- Ca2RhBi2 (space group C2/m, #12): r²SCAN+rVV10 L* (CIELAB colour) 69, color coordinate a* -1, yellowness (b*) 2, colour coordinate C* (CIELAB) 2
- PtSbS4 (space group C2/m, #12): r²SCAN+rVV10 L* (CIELAB colour) 67, color coordinate a* -2, yellowness (b*) -6, colour coordinate C* (CIELAB) 7
- Pd8Sn2Sb (space group Immm, #71): r²SCAN L* (CIELAB colour) 82, color coordinate a* -1, yellowness (b*) 8, colour coordinate C* (CIELAB) 8
- Y6SnTe3S2 (space group C2/m, #12): r²SCAN+rVV10 L* (CIELAB colour) 64, color coordinate a* -1, yellowness (b*) 2, colour coordinate C* (CIELAB) 2
- MoAl5 (space group R-3c): r²SCAN L* (CIELAB colour) 78, color coordinate a* 1, yellowness (b*) 1, colour coordinate C* (CIELAB) 1
- Fe2Si (space group P4/mmm): r²SCAN L* (CIELAB colour) 77, color coordinate a* 2, yellowness (b*) 1, colour coordinate C* (CIELAB) 2
- SrSc4Pt5 (space group P4/mmm, #123): r²SCAN L* (CIELAB colour) 79, color coordinate a* 0.00, yellowness (b*) 22, colour coordinate C* (CIELAB) 22
- YMgAgAl (space group F-43m): r²SCAN L* (CIELAB colour) 73, color coordinate a* 6, yellowness (b*) -4, colour coordinate C* (CIELAB) 7
- Pd6Pt2Bi (space group C2/m, #12): r²SCAN L* (CIELAB colour) 84, color coordinate a* 1, yellowness (b*) 3, colour coordinate C* (CIELAB) 3
- Ba2CuIn4Ga3 (space group P-4m2, #115): r²SCAN L* (CIELAB colour) 81, color coordinate a* 2, yellowness (b*) -1, colour coordinate C* (CIELAB) 2
- Ba2Pd3Sn4Ge (space group P-4m2, #115): r²SCAN L* (CIELAB colour) 78, color coordinate a* 4, yellowness (b*) 12, colour coordinate C* (CIELAB) 13
- CuAg4Zn5 (space group P4/mmm): r²SCAN L* (CIELAB colour) 85, color coordinate a* 5, yellowness (b*) 7, colour coordinate C* (CIELAB) 8
- Y3P2Se (space group P-3m1, #164): r²SCAN L* (CIELAB colour) 56, color coordinate a* -5, yellowness (b*) -5, colour coordinate C* (CIELAB) 7
- Ti4HgCdN2 (space group P-6m2, #187): r²SCAN L* (CIELAB colour) 78, color coordinate a* -3, yellowness (b*) 3, colour coordinate C* (CIELAB) 4
- YAu2Al3 (space group P6/mmm, #191): r²SCAN L* (CIELAB colour) 81, color coordinate a* 1, yellowness (b*) -2, colour coordinate C* (CIELAB) 3
- LaCuAu (space group P-6m2, #187): r²SCAN L* (CIELAB colour) 78, color coordinate a* 16, yellowness (b*) 11, colour coordinate C* (CIELAB) 19
- InTi4Se8 (space group R-3m): r²SCAN+rVV10 L* (CIELAB colour) 63, color coordinate a* 8, yellowness (b*) 7, colour coordinate C* (CIELAB) 10
- Pd3PtIn2 (space group Cmmm, #65): r²SCAN L* (CIELAB colour) 80, color coordinate a* 1, yellowness (b*) 4, colour coordinate C* (CIELAB) 4
- Yb3P2S8 (space group P-3m1): r²SCAN+rVV10 L* (CIELAB colour) 46, color coordinate a* 1, yellowness (b*) 0.00, colour coordinate C* (CIELAB) 1
- La2WN3 (space group Immm, #71): r²SCAN L* (CIELAB colour) 70, color coordinate a* -1, yellowness (b*) 10, colour coordinate C* (CIELAB) 10
- Ti3RhIr2 (space group P4/mmm, #123): r²SCAN L* (CIELAB colour) 78, color coordinate a* 0.00, yellowness (b*) 0.00, colour coordinate C* (CIELAB) 0.00
- Mg6SnBi2 (space group Immm): r²SCAN+rVV10 L* (CIELAB colour) 72, color coordinate a* 2, yellowness (b*) -7, colour coordinate C* (CIELAB) 8
- Sr2Pd4ZnSn3 (space group P-4m2, #115): r²SCAN L* (CIELAB colour) 83, color coordinate a* -6, yellowness (b*) 14, colour coordinate C* (CIELAB) 15
- Pt5AgZn4 (space group P4/mmm, #123): r²SCAN L* (CIELAB colour) 81, color coordinate a* 0.00, yellowness (b*) 4, colour coordinate C* (CIELAB) 4